{"compound": "layered hexagonal (held flat) AlN with Sc on 50% of the cation sites", "system": "clamped to the wurtzite phase's (0001) plane at +1% biaxial strain, one quasi-random Al24Sc24N48 cell", "method": "HSE06 on r2SCAN+rVV10 geometries", "remark": "not checked against measurements", "highest filled level relative to the wurtzite film's (aligned at the anions) [eV]": 0.67, "lowest empty level relative to the wurtzite film's (aligned at the anions) [eV]": -0.36}
{"compound": "reaction PF* → F* + P* on Mo/N-terminated β-Mo2N(001)", "method": "harmonic transition-state theory on optB88-vdW//rev-vdW-DF2", "remark": "the same calculation in rev-vdW-DF2 missed its lab check on barriers; the saddle is mainly another motion than the bond's breaking", "log10 of the forward rate constant in s⁻¹ (200 °C)": 8.3, "log10 of the forward rate constant in s⁻¹ (300 °C)": 9.0, "log10 of the forward rate constant in s⁻¹ (400 °C)": 9.5, "log10 of the backward rate constant in s⁻¹ (300 °C, per site at unit coverages)": -1.8}
{"compound": "Ni2Al3", "space_group": "P-3m1", "system": "Ni-Al divacancy", "method": "r2SCAN + transition-state theory with r2SCAN vibrations", "remark": "this method missed its lab check on diffusion in compounds; a lower path may exist", "log10 of the defect's own diffusion coefficient in cm²/s at 300 °C (along c)": -15.6}
{"compound": "AlCu3", "space_group": "Pmmn, no. 59", "system": "antisite copper on the aluminum sublattice (Cu_Al), with the a axis shorter than b", "method": "RPBE + dilute-defect thermodynamics with r2SCAN vibrations", "remark": "not checked against measurements", "log10 of the equilibrium concentration per lattice site at 400 °C (stoichiometric crystal)": -2.7, "log10 of the equilibrium concentration per lattice site at 400 °C (0.2 at.% excess Al)": -2.9, "log10 of the equilibrium concentration per lattice site at 400 °C (0.2 at.% excess Cu)": -2.5}
{"compound": "amorphous In-Ga oxide (In:Ga = 1:1)", "system": "In atom (neighbours O at 2.03, 2.07 and 2.08 Å; nearest metal Ga at 2.93 Å; 1.49 Å from the defect) with the most spin in its sphere at an O vacancy (charge +1; the missing O was bonded to 1 In and 2 Ga; nearest metals In at 1.5 Å, Ga at 1.8 Å, Ga at 3.5 Å, Ga at 3.5 Å and In at 3.5 Å)", "method": "LAK on r2SCAN geometries", "remark": "a learned potential made the glass; this form is never the stable one in HSE06", "net s spin on the atom (in its PAW sphere) [electrons]": 0.080, "net p spin on the atom (in its PAW sphere) [electrons]": 0.097, "net d spin on the atom (in its PAW sphere) [electrons]": 0.008}
{"compound": "pair of neutral Zn and Cs atoms in vacuum", "system": "lowest electronic state found, head-on collision, by centre-of-mass energy", "method": "scalar-relativistic MP2", "remark": "not checked against measurements", "distance of closest approach (at 1000 eV) [Å]": 0.651, "distance of closest approach (at 3000 eV) [Å]": 0.4628}
{"compound": "decomposition CH3CH2CH3* → CH3CH2CH2* + H* over Al-terminated γ-TiAl(110)", "method": "rev-vdW-DF2", "C-H distance in the transition state (breaking bond) [Å]": 1.56, "magnitude of the transition state's imaginary frequency (rigid slab) [cm-1]": 1338, "net Bader charge on the adsorbate in the transition state [e]": -0.73, "zero-point correction to the forward barrier [eV]": -0.18}
{"compound": "the gas-phase addition RuOF4 + NH3 → Ru(NH2)(OH)F4", "method": "PBE0-D3(BJ)//ωB97X-D3(BJ)", "remark": "not checked against measurements; spin-contaminated", "activation enthalpy at 298 K (from separated reactants, singlet path) [kJ/mol]": 121.1}
{"compound": "a-InGaZnO4", "system": "O atom (bonded to 1 In, 1 Ga and 1 Zn; 3.98 Å from the defect) at interstitial H (charge -1; as H on metal; nearest metals Zn at 1.7 Å, Zn at 1.7 Å, Ga at 2.2 Å, In at 2.8 Å and In at 3.0 Å)", "method": "r²SCAN", "remark": "such values missed their lab check; a learned potential made the glass; usually not the lowest form at this charge", "quadrupole coupling C_Q of ¹⁷O [MHz]": 4.74, "field-gradient asymmetry η": 0.46}
{"compound": "Al3Ru2", "space_group": "I4/mmm, no. 139", "system": "antisite ruthenium on the aluminum sublattice (Ru_Al), the 4e Al site", "method": "r2SCAN + defect scattering theory", "remark": "not checked against measurements; it's magnetic in only some functionals", "residual resistivity in the dilute limit (averaged over directions) [μΩ cm per at.%]": 65.5, "residual resistivity in the dilute limit (along a) [μΩ cm per at.%]": 29.5, "residual resistivity in the dilute limit (along c) [μΩ cm per at.%]": 138}
{"compound": "sapphire (Al2O3)", "system": "bromine atom occupying an oxygen lattice site (Br_O), net spin 1 μB at charge +4 and 2 μB at charge +3, in a metastable form at charge +3", "method": "HISS", "remark": "it has rearranged away from the named sites; one charge is never the lowest (negative U); the spin is unsure; an unsure charge correction; such values missed their lab check", "relaxation energy (charge +4, from the geometry of charge +3) [eV]": 2.48, "Huang Rhys factor (charge +4, from the geometry of charge +3)": 45, "effective phonon energy (charge +4, along the +4/+3 configuration coordinate) [meV]": 50, "relaxation energy (charge +3, from the geometry of charge +4) [eV]": 2.47, "Huang Rhys factor (charge +3, from the geometry of charge +4)": 75, "effective phonon energy (charge +3, along the +4/+3 configuration coordinate) [meV]": 29}
{"compound": "monoclinic ZrO2", "space_group": "P21/c", "system": "Ru on Zr's site, net spin 2 μB at charge +2 and 3 μB at charge +1", "method": "DD-r2SCAN", "remark": "the spin is unsure; a lower electronic state was found; such values missed their lab check", "vertical emission energy if radiative (electron capture at charge +2) [eV]": 3.76}
{"compound": "N-adsorbed Mo(110) (θ = 3.6 N/nm², initially adsorbate-free surface)", "system": "reaction N(g) → N(surface), 0.84 nm² cell", "method": "rev-vdW-DF2//r2SCAN+rVV10", "remark": "r2SCAN+rVV10 missed its lab check", "mean reaction energy (from zero up to this coverage) [eV]": -7.04}
{"compound": "pristine Pt(111)", "system": "(benzene)(1,3-cyclohexadiene)ruthenium adsorbed, 1.07 nm² cell, gas at 10 Pa", "method": "transition-state theory on r2SCAN+rVV10", "remark": "a lower, reacted state exists; its electronic state is in doubt", "log10 of the equilibrium fractional coverage by the intact molecule, ignoring reactions (250 °C)": 0.0}
{"compound": "the gas-phase ion-pair formation e⁻ + BH(OH) → B(OH)⁺ + H⁻ + e⁻", "method": "CCSD(T)//ωB97X-D3(BJ)", "remark": "not checked against measurements", "thermochemical threshold energy at 0 K [eV]": 11.30}
{"compound": "gas-phase reaction W(CO)3(NH3)⁻ → W(CO)2(NH3)⁻ + CO", "method": "ωB97M-V//ωB97X-D3(BJ)", "remark": "not checked against measurements", "dissociation energy at 0 K [eV]": 2.89}
{"compound": "reaction of adsorbed TaHI4 with adsorbed H to form adsorbed TaI4 and adsorbed H2 on the Al-terminated (110) facet of Al3Ta", "method": "r2SCAN+rVV10//rev-vdW-DF2", "remark": "this method puts whole depositions too far uphill", "reaction energy (each species adsorbed separately) [eV]": 0.06}
{"compound": "P(SiH3) → P + SiH3 (gas phase)", "method": "PBE0-D3(BJ)//ωB97X-D3(BJ)", "remark": "not checked against measurements", "bond dissociation energy at 0 K [eV]": 2.70}
{"compound": "gas-phase reaction RhCp(chd) + H2 → RhH(chd) + CpH", "system": "chd: 1,3-cyclohexadiene", "method": "r2SCAN-D4//PBE0-D3(BJ)", "remark": "not checked against measurements", "reaction enthalpy at 298 K [kJ/mol]": 239.4}
{"compound": "gaseous Mo(O)Et", "system": "name: ethyloxomolybdenum", "method": "r2SCAN-D4//ωB97X-D3(BJ)", "remark": "not checked against measurements", "vertical ionization energy [eV]": 7.40, "vertical electron affinity [eV]": 0.49}
{"compound": "the aqueous cleavage of the Si-N bond of Si(NHSiH3)(NH2)2-NHSiH3 (a cluster model of silicon nitride) by HF with H3O⁺", "system": "3 further explicit waters, etchant at 1 mol/L, its parts already together, associative path", "method": "ωB97M-V/SMD//B3LYP-D4", "remark": "this method missed its lab check", "electronic energy of the reactant complex relative to the separated reactants [kJ/mol]": -100.6, "electronic energy of the first transition state relative to the separated reactants (Si-F forms) [kJ/mol]": -97.8, "electronic energy of the first intermediate relative to the separated reactants (adduct) [kJ/mol]": -196.3, "electronic energy of the second transition state relative to the separated reactants (Si-O forms) [kJ/mol]": -147.3, "electronic energy of the second intermediate relative to the separated reactants (adduct) [kJ/mol]": -173.4, "electronic energy of the third transition state relative to the separated reactants (H transfer) [kJ/mol]": -146.1}
{"compound": "bare TiN(100) versus amorphous Si3N4 with 4.3 NH2 and 4.3 NH per nm²", "system": "initial uptake of RuO4 after the inhibitor butylamine (100 Pa; a layer with a one-molecule gap in each cell wherever it stays), precursor at 10 Pa", "method": "transition-state theory on r2SCAN+rVV10 (no better than guessing on published processes)", "remark": "this method missed its lab check on sticking probabilities; first steps on ideal surfaces, not a film's selectivity; one patch of a glass that a learned potential made; the limits are for a further step that takes 1 s or no time; the slab has a lower form; this approach missed its lab check on selectivity; uptake on Si3N4 is rough; uptake on TiN(100) is rough", "lower limit of log10 of the uptake rate on TiN(100) over that on Si3N4 (150 °C)": 7.5, "lower limit of log10 of the uptake rate on TiN(100) over that on Si3N4 (350 °C)": 6.4, "upper limit of log10 of the uptake rate on TiN(100) over that on Si3N4 (150 °C)": 10.4, "upper limit of log10 of the uptake rate on TiN(100) over that on Si3N4 (350 °C)": 8.4}
{"compound": "an isolated pair of neutral Hg and Pb atoms", "system": "lowest electronic state found, classical scattering by the repulsive part of the potential, by centre-of-mass energy", "method": "scalar-relativistic CCSD(T)", "remark": "not checked against measurements", "momentum-transfer cross section (at 100 eV) [Å²]": 6.33, "momentum-transfer cross section (at 300 eV) [Å²]": 4.23}
{"compound": "amorphous phase of In-Ga-Zn-O with 4:2:3 cation stoichiometry", "system": "O atom (bonded to 3 In and 1 Zn at 1.99 to 2.26 Å), defect-free, quenched sample 2", "method": "HSE06 on r2SCAN geometries", "remark": "such values missed their lab check; a learned potential made the glass", "quadrupole coupling C_Q of ¹⁷O [MHz]": 2.24}